With PW91, we obtain for Pb2MgSe2Te (Imm2) a formation energy from the elements of -0.73 eV per atom.